Simulation summary

tetragonal In2Ga2AlAs5 [I-4m2, no. 119] was studied in PET-OMAD-S (machine-learned potential), where its Hill shear modulus equals 29.75 GPa, its Young's modulus E in the Hill approximation equals 76.52 GPa, its c11 equals 107.0 GPa, its c12 equals 25.18 GPa, its c13 equals 46.42 GPa and its c33 equals 86.75 GPa.

Within HISS, the (1 0 0) monoclinic Mg2Sn2GeO8 surface [C2/m, no. 12] (5.0-Å-thick slab) is found to have a computed electronic band gap of 5.56 eV.

Within HSE06 hybrid DFT, Cl substituting for N (next to 3 Mo and 3 V) in V3Mo5N8 [P-3m1] (1 in 16) is found to have a density of states within about 0.4 eV of the Fermi energy of 0.298 states/eV per atom.

Within rSCAN, an Al substitutional in α-Sn [Fd-3m, no. 227] (x_Al = 12.5%) is found to have a density of states within about 0.4 eV of the Fermi energy of 0.372 states/eV per atom.